Calculated properties

Nb2CuAs (P21/m) by DFT (r2SCAN) → unscreened plasma energy of free electrons 2.35 eV, least unscreened plasma energy over polarisations 2.07 eV, lowest plasmon 19.59 eV, sunlight absorbed by an opaque piece 44 %, daylight through a 10 nm film 21 %, width of hyperbolic range 0.00 eV
Ca2Ir2In3Ge (Cm) by DFT (r2SCAN) → unscreened plasma energy of free electrons 4.20 eV, least unscreened plasma energy over polarisations 2.93 eV, lowest plasmon 12.97 eV, plasmonic quality −ε1/ε2 at 633 nm 0.23, sunlight absorbed by an opaque piece 43 %, daylight through a 10 nm film 35 %